Computed values

1. bare Cu(100) substrate, ordered monolayer of the thiol C7H8S (R-SH → RS* + ½ H2, R = benzyl), 2-molecule cell, 3.94 molecules/nm²: optB88-vdW on rev-vdW-DF2 geometries (remark: not checked against measurements; noisy by about 0.05 eV) WF of the uncoated surface 4.83 eV
2. bare Al(111) substrate, ordered monolayer of the carboxylic acid C7HF5O2 (R-COOH → RCOO* + ½ H2, R = pentafluorophenyl), 2-molecule cell, 3.63 molecules/nm²: optB88-vdW on rev-vdW-DF2 geometries (remark: not checked against measurements; noisy by about 0.05 eV) WF of the uncoated surface 4.21 eV